With r2SCAN, we obtain for Mn$_\text{Mo}$ in molybdenum hemicarbide (Mo$_{2}$C) [Pbcn, #60] a partial charge on manganese from Bader analysis of 0.82 e, a Mn site moment, m(Mn) of 3.22 μB, a relaxation volume of -1.7 Å3 and a d$_{min}$(Mn-C) of 2.07 angstrom.
Calculations on interstitial manganese diffusion in Ti$_{2}$CN [I4$_{1}$/amd, #141] (chemically ordered alloy) with r2SCAN yield a net atomic charge of Mn from Bader analysis, lowest-energy state of 0.69 e, a m_Mn, lowest-energy state of 1.68 μB, a ΔV$_{rel}$ (ground state) of 18.5 Å3, a d$_{min}$(Mn-N) in the lowest-energy configuration of 1.89 angstrom, a d$_{min}$(Mn-C) in the lowest-energy configuration of 1.90 angstrom and a d$_{min}$(Mn-Ti) in the lowest-energy configuration of 2.19 angstrom.
With r2SCAN, we obtain for interstitial manganese diffusion in dinickel silicide (Ni$_{2}$Si) [Pnma, #62] (lattice parameters b < a < c) a net Bader charge of the Mn atom in the transition state of 0.35 e, a transition-state manganese magnetic moment of 2.84 μB, a transition-state relaxation volume of 21.1 Å3, a closest Mn-Ni contact in the saddle-point configuration of 2.15 angstrom and a closest Mn-Si contact in the saddle-point configuration of 2.15 angstrom.